Calculated properties

As2Se3 in C2/m, -3% uniaxial strain along [100] | HISS | computed bandgap energy: 1.12 eV; vs measured: unstrained As2Se3 (amorphous): optical gap 1.73 eV (300 K, bulk glass)
AlCuNiTi in F-43m, at 4 GPa | SCAN | computed bandgap energy: 0.00 eV
CdO in R3m, +2% uniaxial strain along [0001], other dimensions held | DFT (r2SCAN) (remark: doubtful: the gap is so narrow that the bands may be crossed or inverted) | computed bandgap energy: 0.11 eV; vs measured: unstrained CdO (Fm-3m): optical gap 2.5 eV (direct)
Zr3GaC in Pm-3m | r2SCAN+rVV10 | computed bandgap energy: 0.00 eV
Ga<sub>2</sub>InN<sub>4</sub>Y in P3m1 | DD-PBE0 | computed bandgap energy: 1.84 eV
Pb<sub>3</sub>Se<sub>2</sub>Sn<sub>3</sub>Te<sub>4</sub> in C2/m, +1.5% biaxial strain in the (010) plane | r2SCAN0 | computed bandgap energy: 1.17 eV
PtS<sub>4</sub>Se<sub>2</sub>Sn<sub>2</sub> in C2/m | DD-RSH-CAM+SOC | computed bandgap energy: 1.20 eV
Li<sub>2</sub>RaSe<sub>4</sub>Sn in I-42m | mBEEF | computed bandgap energy: 2.41 eV
Al<sub>3</sub>P<sub>2</sub>Sb in I-4m2, -1% biaxial strain in the (001) plane | HSEsol | computed bandgap energy: 1.40 eV
CoGa<sub>2</sub>Se<sub>4</sub> in I-42m, +1.5% biaxial strain in the (001) plane | hybrid DFT (HSE06) | computed bandgap energy: 2.22 eV
HfO<sub>7</sub>Si<sub>2</sub>Ta in C2 | DFT (r2SCAN) | computed bandgap energy: 0.00 eV
Cs₂RbKClF₃ in Pm | DD-RSH-CAM | computed bandgap energy: 9.39 eV
SnSb2Te4 in R-3m, -1.5% uniaxial strain along [1-100] | LC-ωPBE | computed bandgap energy: 3.48 eV
W3MoS3Se5 in P3m1, -2% biaxial strain in the (0001) plane | OFR2 | computed bandgap energy: 0.82 eV
CoLa<sub>3</sub>Sn in Pm-3m, +1.6% biaxial strain in the (111) plane, other dimensions held | DFT (PBEsol) | computed bandgap energy: 0.00 eV
Ga<sub>4</sub>Rh<sub>3</sub>Ru in P4/mmm | hybrid DFT (HSE06) | computed bandgap energy: 0.00 eV